First-principles data

r²SCAN-D4//ωB97X-D3(BJ) run on gas-phase dissociative ionization e⁻ + Cr(CO)4(PMe3) → Cr(CO)3(PMe3)⁺ + CO + 2 e⁻ (remark: not checked against measurements; a ground state's spin is unsure) finished: minimum energy thermochemically required for the reaction at 0 K = 8.61 eV
r²SCAN-D4//ωB97X-D3(BJ) run on gas-phase dissociative ionization e⁻ + As(SMe)3 → As(SMe)2⁺ + SMe + 2 e⁻ (remark: not checked against measurements) finished: minimum energy thermochemically required for the reaction at 0 K = 9.09 eV
r²SCAN-D4//ωB97X-D3(BJ) run on the gas-phase dissociative electron attachment e⁻ + La(NH2)(NEtMe)2 → La(NH2)(NEtMe) + NEtMe⁻ (remark: not checked against measurements) finished: minimum energy thermochemically required for the reaction at 0 K = 2.70 eV
PBE0-D3(BJ)//ωB97X-D3(BJ) run on the gas-phase ion-pair formation e⁻ + ScH(NMe2)2 → ScH(NMe2)⁻ + NMe2⁺ (rearranged) + e⁻ (remark: not checked against measurements) finished: minimum energy thermochemically required for the reaction at 0 K = 9.00 eV
CCSD(T)//ωB97X-D3(BJ) run on the gas-phase dissociative electron attachment e⁻ + GeH(NMe2)2 → GeH(NMe2)⁻ + NMe2 (remark: not checked against measurements) finished: minimum energy thermochemically required for the reaction at 0 K = 1.05 eV
r²SCAN-D4//ωB97X-D3(BJ) run on the gas-phase dissociative electron attachment e⁻ + Rh(iPr-amd)(C2H4) → Rh(iPr-amd)⁻ + C2H4, iPr-amd: N,N'-diisopropylacetamidinato (remark: not checked against measurements; a ground state's spin is unsure) finished: minimum energy thermochemically required for the reaction at 0 K = 1.65 eV
r²SCAN-D4//ωB97X-D3(BJ) run on gas-phase dissociative ionization e⁻ + MnCp(CO)(N2) → MnCp(N2) + CO⁺ + 2 e⁻ (remark: not checked against measurements; a ground state's spin is unsure) finished: minimum energy thermochemically required for the reaction at 0 K = 15.42 eV
CCSD(T)//ωB97X-D3(BJ) run on reaction TiCl₃(O₂CH)(g) + e⁻ → TiCl₃⁻(g) + O₂CH(g) (remark: not checked against measurements; some of this molecule's thresholds have a large triples correction) finished: minimum energy thermochemically required for the reaction at 0 K = 2.37 eV
ωB97M-V//ωB97X-D3(BJ) run on gas-phase ion-pair formation e⁻ + Y(NH2)(OEt)2 → Y(NH2)(OEt)⁺ + OEt⁻ + e⁻ (remark: not checked against measurements) finished: minimum energy thermochemically required for the reaction at 0 K = 8.64 eV
r²SCAN-D4//ωB97X-D3(BJ) run on the gas-phase dissociative electron attachment e⁻ + SeH(hmds) → SeH⁻ + hmds, hmds: bis(trimethylsilyl)amido (remark: not checked against measurements) finished: minimum energy thermochemically required for the reaction at 0 K = 0.22 eV
CCSD(T)//ωB97X-D3(BJ) run on gas-phase dissociative electron attachment e⁻ + SbMe2(OiPr) → SbMe(OiPr)⁻ + CH3 (remark: not checked against measurements) finished: minimum energy thermochemically required for the reaction at 0 K = 1.44 eV
B2GP-PLYP-D3(BJ)//ωB97X-D3(BJ) run on gas-phase dissociative electron attachment e⁻ + Y(NH2)(OiPr)2 → Y(OiPr)2⁻ + NH2 (remark: not checked against measurements) finished: minimum energy thermochemically required for the reaction at 0 K = 3.20 eV